Bi10MnTe7 [C2/m] | r2SCAN+rVV10 | heat of formation -0.19 eV/atom
CsYIr4Si4 [P4/mmm, #123] | r²SCAN | average volume per atom 20.4 Å³/atom